{"formula": "acetylacetone (Hacac) adsorbed on the Ir(100) surface", "case": "Hacac: acetylacetone (enol)", "xc": "rev-vdW-DF2", "minimum adsorbate–surface C–Ir distance [Å]": 2.10, "minimum adsorbate–surface O–Ir distance [Å]": 2.08, "max. C-C bond length (adsorbate) [Å]": 1.51, "longest C-O bond length in the adsorbate [Å]": 1.45}